Calculations on LiCuAl2S4 (Pc) with hybrid DFT (HSE06) yield a calculated band gap of 4.0 eV.